Simulation summary

compound; system; theory; remark; result
Cu(cyclo[CH2CH2CHCHCH2CHCHCH])(hfac) adsorbed on Cu(111); hfac: hexafluoroacetylacetonate; optB88-vdW//rev-vdW-DF2; "the same calculation in rev-vdW-DF2 missed its lab check; some starts fell apart, so it may be short-lived"; formation energy referenced to solid Cu and gas-phase CH₄, H₂O, HF and H₂ 16.88 eV
CH₃CH₂CH₂CH₂ adsorbed on the Rh (211) facet; -; r2SCAN+rVV10//rev-vdW-DF2; "the same calculation in rev-vdW-DF2 missed its lab check; the slab's lower magnetic state isn't used"; ΔE_form (ref. CH₄(g) and H₂(g)) 1.72 eV
dmpd adsorbed on Ru(0001); dmpd: 2,4-dimethylpentadienyl; r2SCAN+rVV10//rev-vdW-DF2; the same calculation in rev-vdW-DF2 missed its lab check; ΔE_form (ref. CH₄(g) and H₂(g)) 4.30 eV
Al(N(CH3)2) adsorbed on W(110); -; optB88-vdW//rev-vdW-DF2; the same calculation in rev-vdW-DF2 missed its lab check; E_f (vs. Al(s), CH₄(g), NH₃(g), H₂(g)) -0.10 eV